Computed values

With r²SCAN+rVV10 with HSE06 band edges, we obtain for a missing selenium atom in ZnMgSe₂ in Pmn2₁ (on the 2a site, fractional coordinates 0, 0.43, 0.13) (remark: further charges may be stable) a zero-phonon line energy E_ZPL for capture of an electron by the defect with charge +1 of 1.78 eV, a reorganisation energy λ for electron capture by a centre of charge +1 of 1.29 eV, a mean phonon energy ħω for electron capture at q = +1 of 12 meV, a lower bound on the Huang–Rhys factor S for electron capture in charge state +1 of 104.9 and a classical ΔEb for nonradiative electron capture at charge +1 of 0.05 eV.
With r²SCAN, we obtain for the IrTiP(100) surface in Pnma (terminated by Ti over Ir) an E_vac − EF of 3.30 eV.
Calculations on a substitutional lithium impurity at the zinc site in VZnAgO₄ in I4̄ (host decomposition products as atomic reservoirs) with r²SCAN with HSE06 band edges (remark: further charges may be stable) yield a defect formation enthalpy with the Fermi energy at midgap of 0.49 eV.
Calculations on Be vacancy in Hg2BeTe3 in Cmc21 with r²SCAN+rVV10 with HSE06 band edges (remark: further charges may be stable) yield a zero-phonon line energy E_ZPL for capture of an electron by the defect with charge 0 of 0.92 eV, a reorganisation energy λ for electron capture by a centre of charge 0 of 0.84 eV, a mean phonon energy ħω for electron capture at q = 0 of 11 meV, a lower bound on the Huang–Rhys factor S for electron capture in charge state 0 of 74.9 and a classical ΔEb for nonradiative electron capture at charge 0 of 0.00 eV.
Calculations on the (001) surface of CaSb10O10S6 in C2/c (ending in O over S, from the bulk band edges) with r²SCAN yield a conduction band minimum below the vacuum level of 3.85 eV.
Calculations on the (0001) surface of Tb2Co2I in P63/mmc (ending in half a plane of I over Tb) with r²SCAN yield an E_vac − EF of 3.51 eV.
With r²SCAN with HSE06 band edges, we obtain for Al on Zr's site in perovskite CaZrS3 in Pnma an E(-/3+) - E_VBM of 0.60 eV and an E_CBM - E(-/3+) of 1.42 eV.
Measurements on Sr2SiO4 (Pnma) find a density of 4.5 g/cm³ (orthorhombic, 298 K). Calculations on α'-Sr2SiO4 in Pnma with r²SCAN yield an E_above_hull of 6 meV per atom, a cohesive energy of 6.09 eV per atom and a calculated density of 4.56 g/cm³.
With HSE06, we obtain for a substitutional sulfur impurity at the oxygen site adjacent to a native gallium interstitial in β-Ga₂O₃ in C2/m (remark: S_O–Ga_i(+7) may not be converged; shallow levels aren't counted) a highest stable charge state q_max of 7 e.
With r²SCAN, we obtain for the ZnTi₃C(111) surface in Pm3̄m (terminated by a half-occupied layer of C over Ti₃Zn) a surface formation energy of 2.72 J/m^2.
Calculations on a missing oxygen atom in Mg₂Te₂O₇ in Cm (at (0.39, 0.19, 0.68) on the 4b Wyckoff position) with r²SCAN with HSE06 band edges (remark: further charges may be stable; From another starting structure this defect rearranged the whole cell, so a lower form exists, its energies are upper limits, and its levels may be wrong) yield a 300 K emission peak width (FWHM) for capture of a CBM electron by the +2 charge state of 0.70 eV.
Calculations on a substitutional hafnium impurity at the indium site adjacent to a missing gallium atom in ZnGaInO₄ in P2/m (compositionally ordered alloy) with HSE06 (remark: Hf_In–v_Ga(+3) can rearrange into a lower defect; the host may rearrange around Hf_In–v_Ga(+3); Hf_In–v_Ga can rearrange into a lower defect; the host may rearrange around v_Ga(0); v_Ga can rearrange into a lower defect) yield a binding energy of the complex (positive means attraction) for Hf_{In}• + v_{Ga}× + 2 h⁺ ⇌ (Hf_{In}-v_{Ga})••• of 1.27 eV.
With r²SCAN+rVV10, we obtain for the SnCdSbP(001) surface in Cc (terminated by a half-occupied layer of SbP over CdSn, from the bulk band edges) a conduction band minimum below the vacuum level of 4.60 eV.
Calculations on sulfur on the chlorine site in InSb₂S₄Cl in C2/m (at the allowed chemical potentials that minimize its formation energy) with r²SCAN+rVV10 with HSE06 band edges yield a defect formation enthalpy with the Fermi energy at midgap of 0.14 eV.
With r²SCAN, we obtain for the InMn₂Ti₃(100) surface in P4/mmm (terminated by a half-occupied layer of Ti over Mn₂In) an average surface stress (fxx + fyy)/2 (positive in tension) of 2.7 N/m.
Calculations on the (001) surface of Y5BiTe5 in C2/m (ending in Te over YTe) with r²SCAN+rVV10 yield an E_vac − EF of 4.71 eV.